Computed values

PbIrNb in F$\bar{4}$3m, No. 216 was studied in DFT-HSE06, where its lowest ω$_{opt}$(Γ) (< 0 if imaginary) equals 161.8 1/cm.
Within DFT-r2SCAN, Ca3GeO in Imma is found to have a maximum zone-centre phonon frequency ω$_{max}$ of the modelled cell of 389.0 1/cm.
VB$_2$ in R$\bar{3}$m, No. 166 (uniaxial strain ε = +1.6% along [0001]) was studied in SevenNet-0 (machine-learned potential), where its strain-induced change in total energy equals 2.165 meV/atom and its applied uniaxial stress (σ > 0 for tension) equals 5.005 GPa.
Within DFT-HSE06, Hg$_3$BeS$_4$ in I$\bar{4}$2m, No. 121 ((001) plane strained biaxially by -0.5%) is found to have a lowest ω$_{opt}$(Γ) (< 0 if imaginary) of 33.75 1/cm.